| compound | space group | system | theory | remark | result |
|---|---|---|---|---|---|
| wurtzite Ga<sub>0.75</sub>Sc<sub>0.25</sub>N with oxygen substituted on 6.25% of anion sites and a compensating cation-vacancy concentration of 2.08% of cation sites | - | zero stress, single Ga<sub>35</sub>Sc<sub>12</sub>N<sub>45</sub>O<sub>3</sub> SQS, lowest-energy unconstrained switching path found, 48 f.u. reversed | r²SCAN+rVV10 | not checked against measurements | ferroelectric switching barrier 93.9 meV per formula unit |
| gaseous RuBr2(CO)2 | - | name: dibromodicarbonylruthenium | CCSD(T)//ωB97X-D3(BJ) | not checked against measurements | vertical ionization potential 9.19 eV; EA_vert 2.19 eV; electron affinity (adiabatic) 3.25 eV; vertical detachment energy (VDE) of the anion 4.56 eV |
| hexagonal SiC (silicon carbide) | P6<sub>3</sub>mc, No. 186 | struck C lattice atom, 4H stacking, struck atom on one of the non-equivalent sites with 4 Si first neighbours, 0 K cell of 192 atoms, knocked towards a bonded neighbour approx. 3° from head-on, 3° from a first-neighbour direction, polar angle 68° from c, Si atom 1.9 Å ahead along the recoil line and 0.1 Å off it, individual trajectory with 42.8 eV initial kinetic energy | r²SCAN molecular dynamics | - | PE at 24.45 fs, referenced to the perfect lattice 21.80 eV; PE at 36.17 fs, referenced to the perfect lattice 32.55 eV; PE at 55.23 fs, referenced to the perfect lattice 32.27 eV; PE at 80.17 fs, referenced to the perfect lattice 29.82 eV; PE at 121.24 fs, referenced to the perfect lattice 29.09 eV; PE at 181.43 fs, referenced to the perfect lattice 27.62 eV |
| gaseous Ga(OSiH3)⁺ | - | doublet, cation of: (siloxo)gallium | ωB97X-D3(BJ) | - | interatomic distance d(Ga-O) 1.726 angstrom |
| amorphous HfO<sub>2</sub> surface bearing 6.7 OH groups per nm² | - | reaction [C4H4N]* + HfCl4 → Cl* + [C4H4N]HfCl3 at a full inhibitor layer of pyrrole (bound by pyrrole + OH* → C4H4N* + H2O; 3.3 per nm²), less one molecule per cell,, A = 1.19 nm², P = 10 Pa | transition-state theory on rev-vdW-DF2//r²SCAN+rVV10 | not checked against measurements; from a constrained structure, not a true saddle; one patch of a glass that a learned potential made; the products lie above the transition state; with estimated vibrations | Arrhenius activation energy E<sub>a</sub> with the adsorbed state as initial state, T = 250 °C 1.22 eV; log k (base 10, k in s⁻¹) for the surface reaction from the adsorbed state at 250 °C 1.4; log10 of the reactive uptake coefficient at 250 °C 0.0 |
| a free-standing (001) film of 2 cation layers cut from tetragonal (P42/nmc) Hf0.5Zr0.5O2 | - | indexed on a 3.6 × 3.6 × 5.2 Å cell, Hf and Zr in alternate planes, in-plane lattice relaxed, with areas as cut, bare, held to its symmetry | r²SCAN on r²SCAN+rVV10 geometries | not checked against measurements | E(parent bulk) − E(monoclinic P21/c bulk) 113.7 meV per cation |
| gaseous SnMe3(NSi2H6)⁺ | - | doublet, cation of: (disilylamido)trimethyltin | ωB97X-D3(BJ) | - | Hirshfeld charge on Sn 0.63 e; Hirshfeld group charge of each methyl ligand -0.02 e; Hirshfeld charge on the disilylamido ligand 0.42 e; Hirshfeld ρ<sub>s</sub>(Sn) 0.02; Hirshfeld ρ<sub>s</sub> per Me ligand 0; Hirshfeld spin population on the disilylamido ligand 0.94 |
| C | Fd-3m | Mg on C's site, charge 0, spin 1, about C3v symmetry, nucleus: C with 3 C at 1.48 to 1.49 Å and 1 Mg at 1.86 Å, with the most spin, mean of 3 alike | r²SCAN on HSE06 geometries | in a test radical the isotropic part was over 25% off the all-electron value | carbon-13 contact hyperfine coupling 37.6 MHz; anisotropic ¹³C HFC A<sub>aniso</sub> (A∥ = A<sub>iso</sub> + 2A_aniso) 25.4 MHz |
| Y adatom on suspended graphene with a V<sub>4</sub> vacancy (a C atom plus its three nearest neighbours) | - | - | RPBE on r²SCAN+rVV10 geometries | not checked against measurements; a trap on the path costs more to leave; leaving the opening costs more | trans-sheet penetration energy barrier measured from the as-landed position 0.22 eV |
| cubic BaCd | Pm-3m, No. 221 | cell and coordinates from the r²SCAN meta-GGA | DFT-PBEsol | - | average Fermi velocity 6.54 ×10⁵ m/s |
| W replacing In near the interface of an amorphous Al<sub>2</sub>O<sub>3</sub> layer on amorphous In<sub>3</sub>GaZn<sub>2</sub>O<sub>8</sub> | - | at a depth of 0.3 Å in amorphous In<sub>3</sub>GaZn<sub>2</sub>O<sub>8</sub> from interface 1 | DFT-HSE06 | one site in one model; shallow levels aren't counted | stable charge state q for any E<sub>F</sub> in the a-In<sub>3</sub>GaZn<sub>2</sub>O<sub>8</sub> gap 3 e |
| Os adatom on the Al-terminated OsAl(100) surface (CsCl structure) | - | without reconstruction, thermodynamically most stable termination | DFT-r2SCAN | not checked against measurements; uses lower magnetic states in which it wasn't relaxed | effective formation energy at 300 °C relative to the stoichiometric bulk crystal 2.20 eV |